Computed values

Si1 Ti2 (10-10) in P-62m, hexagonal, 5.9 Å film by LDA => density of states within about 0.2 eV of the Fermi level 1.679 states/eV per atom
Rh3 Ru1 (0001) in P6<sub>3</sub>/mmc, hexagonal, 6.5 Å film by HSE06 (remark: doubtful) => density of states within about 0.2 eV of the Fermi level 1.362 states/eV per atom
YAuSi, (001) film, about 12 Å thick (on the ordered crystal's own axes), with Nd for the outermost Y by PBEsol (remark: doubtful) => density of states within about 0.2 eV of the Fermi level 1.103 states/eV per atom, spin polarisation near the Fermi level 66.52 %
V2CuGa in P21/m, (010) surface, 7.8 Å film by r2SCAN => density of states within about 0.2 eV of the Fermi level 0.678 states/eV per atom
Fe4 Ni1 in R-3m, rhombohedral by r2SCAN+rVV10 => density of states within about 0.2 eV of the Fermi level 0.838 states/eV per atom, spin polarisation near the Fermi level -68.59 %, largest spin moment on one atom 2.926 μB
Cu1 Pd1 Sr3, (010) surface slab, about 8 Å thick (on the ordered crystal's own axes), with Ba for the outermost Sr by MS-PBEl => density of states within about 0.2 eV of the Fermi level 0.757 states/eV per atom
C2 Ca1 Co1 Fe1 in I-4m2, tetragonal by HSE06 => density of states within about 0.2 eV of the Fermi level 0.199 states/eV per atom
WReSe4 in Pmmn, sheet, 1 layer by optB86b-vdW => density of states within about 0.2 eV of the Fermi level 0.420 states/eV per atom
Bi1 Sc1 Zr1, (001) surface slab, about 8 Å thick (on the ordered crystal's own axes), with Li for the outermost Sc by HSE12s => density of states within about 0.2 eV of the Fermi level 0.741 states/eV per atom
Ba1 S3 Sc2 in P-3m1, trigonal by PBEsol => density of states within about 0.2 eV of the Fermi level 0.445 states/eV per atom, shear modulus (Hill average) 47.00 GPa, Young's modulus (Hill average) 118.5 GPa, elastic constant C11 134.9 GPa, elastic constant C12 39.12 GPa, elastic constant C13 65.65 GPa
Sc2Ni6Si, (0001) film, about 11 Å thick (on the ordered crystal's own axes), with Pd for the outermost Ni by HSE06 => density of states within about 0.2 eV of the Fermi level 0.333 states/eV per atom
VHf2TaC4 in R-3m, (11-20) surface, 4.7 Å film by PBEsol => density of states within about 0.2 eV of the Fermi level 0.529 states/eV per atom
PtPS in P213, (001) surface, 8.7 Å film by r2SCAN => density of states within about 0.2 eV of the Fermi level 0.349 states/eV per atom
Al3 Co2 Pt1 Zr3 (10-10) in P-62m, hexagonal, 18.0 Å film by HSE03 => density of states within about 0.2 eV of the Fermi level 0.560 states/eV per atom
Si1 W1 (101) in P4/nmm, tetragonal, 11.0 Å film by rev-vdW-DF2 => density of states within about 0.2 eV of the Fermi level 0.353 states/eV per atom
Pd8ZnIn2, (110) film, about 12 Å thick (on the ordered crystal's own axes), with Cd for the outermost In by PBEsol => density of states within about 0.2 eV of the Fermi level 0.512 states/eV per atom